Simulation summary

With PBEsol, we obtain for Be2HgZnTeSe3 in Cm a hole mass (harmonic mean over directions) of 0.257 m_e and an energy of mixing from Be2HgZnTe4 and Be2HgZnSe4 in the P3m1 structure of 30.18 meV/atom.
With PBEsol, we obtain for the (100) surface of YAuO in P4/nmm (7.6 Å film) a computed smallest direct gap of 0.639 eV.
With HSE06, we obtain for a neutral Fe vacancy (next to 4 Co and 10 Fe) in Fe9Co2Pt in P4/mmm (24-atom cell, from the pure elements) (remark: doubtful: it includes the strain energy of another functional's geometry) a formation energy of 2.36 eV.
With HSEsol+SOC, we obtain for Cu2TaZn3 (110) in P4/mmm (4.0 Å film) (remark: doubtful) a density of states within about 0.2 eV of the Fermi level of 0.366 states/eV per atom.